{"compound": "splitting of a free BaCl₂ molecule into neutral BaCl and Cl fragments", "method": "ωB97M-V//ωB97X-D3(BJ)", "remark": "not checked against measurements", "BDE at 0 K [eV]": 5.09}
{"compound": "a-InGaZnO₄ cooled at a rate of 270 × 10¹² K/s", "system": "O atom (bonded to 1 In, 1 Ga and 1 Zn; 3.79 Å from the defect) at an O vacancy (charge 0; the missing O was bonded to 2 In, 1 Ga and 1 Zn; nearest metals Zn at 1.8 Å, In at 1.9 Å, In at 2.7 Å, Ga at 3.3 Å and Ga at 3.5 Å)", "method": "DFT-r2SCAN", "remark": "not checked against measurements; a learned potential made the glass; includes a lasting rearrangement of the glass; with the core hole its sign may differ", "initial-state O 1s core-level binding energy shift relative to the O average in the defect-free film [eV]": -0.17, "defect-induced initial-state shift in the O 1s binding energy of the same atom [eV]": -0.15}